monoclinic zirconia, interstitial antimony (Sbᵢ) diffusion, path: the lowest for long-range travel within one plane, charge -1
functional: r2SCAN
remark: a rival form or path lies close; not checked against measurements
migration barrier at a hydrostatic volume change of +1.5%: 1.584 eV
migration barrier at -1% strain under uniaxial stress along [100]: 1.609 eV
migration barrier at +1% strain under uniaxial stress along [100]: 1.711 eV